MgRuO₃ (space group Pnma) | MACE-MPA-0 (machine-learned potential) | volume 10 Å³/atom